Ta7Si (I4/mmm, #139) | MACE-MPA-0 (machine-learned potential) (remark: without LO-TO splitting) | highest zone-center phonon 233 cm⁻¹
RuAsSe (P21) | GGA-PBEsol (remark: without LO-TO splitting) | highest zone-center phonon 321 cm⁻¹
Na2InAlSe4 (I-4, #82) | AM05 (remark: without LO-TO splitting) | highest zone-center phonon 365 cm⁻¹
HfNbMnFe (F-43m, #216) | SG4 (remark: without LO-TO splitting) | highest zone-center phonon 256 cm⁻¹
Ti3Cu7 (C2/m, #12) | EAM (force field) (remark: without LO-TO splitting) | highest zone-center phonon 287 cm⁻¹
ZrCo2Sb (P63/mmc, #194) | PET-OMat-S (machine-learned potential) (remark: without LO-TO splitting) | highest zone-center phonon 241 cm⁻¹
Ba2Au2STeF2 (P4mm) | PET-MAD-S 1.6 (machine-learned potential) (remark: without LO-TO splitting) | highest zone-center phonon 254 cm⁻¹
CaZn2O3 (Immm, #71) | SevenNet-l3i5 (machine-learned potential) (remark: without LO-TO splitting) | highest zone-center phonon 577 cm⁻¹
Hf2Zr2N3 (R3m, #160) | PET-MAD-S 1.6 (machine-learned potential) (remark: without LO-TO splitting) | highest zone-center phonon 549 cm⁻¹
Sb4S3Te3 (Cm, #8) | PET-OMat-S+D3(BJ) (machine-learned potential) (remark: without LO-TO splitting) | highest zone-center phonon 235 cm⁻¹
Na2InGaS4 (Amm2, #38) | GGA-PBEsol (remark: without LO-TO splitting) | highest zone-center phonon 339 cm⁻¹
Ga5Al3P8 (Amm2, #38) | PET-OMAD-S (machine-learned potential) (remark: without LO-TO splitting) | highest zone-center phonon 437 cm⁻¹
Ni3Pt4Cu (P4/mmm, #123) | EAM (force field) (remark: without LO-TO splitting) | highest zone-center phonon 245 cm⁻¹
C2H6Cl2SO (P21, #4) | PET-MAD-S 1.6+D3(BJ) (machine-learned potential) (remark: without LO-TO splitting) | highest zone-center phonon 3175 cm⁻¹
LiInGeSe4 (I-4) | PET-OMat-S (machine-learned potential) (remark: without LO-TO splitting) | highest zone-center phonon 292 cm⁻¹
HfPd2In (P4/mmm), +0.75% uniaxial strain along [100] | GGA-PBEsol (remark: without LO-TO splitting) | highest zone-center phonon 165 cm⁻¹